DFT results

| formula | case | method | E(ε) − E(0) [meV/atom] | average in-plane stress (tensile positive) [GPa] |
|---|---|---|---|---|
| chalcopyrite ZnSnAs2 | +1% biaxial strain in the (001) plane | PET-MAD-S 1.6 (machine-learned potential) | 1.307 | 0.816 |